Calculated properties

r2SCAN+rVV10 run on Mo(S0.8855Se0.1145)2 [R3m, rhombohedral], substitutionally disordered alloy finished: mixing energy = 0.7 meV/atom, interaction parameter of mixing Ω_mix = 0.011 eV per shared site, ρ = 5.15 g/cm³, volume expansion relative to Vegard's rule = 0.2 %